compound, symmetry, case, theory, remark, result
hexagonal gallium(II) telluride(0001), -, "top layer Te, then Ga, from the bulk band edges", HSE06, -, electron affinity (EA) 3.96 eV
Ba6SrZr(BO3)6, R-3, Al_{Zr} defect, r2SCAN with HSE06 band edges, further charges may be stable, unpaired-spin count for q = 0 1; unpaired-spin count for q = -1 0.00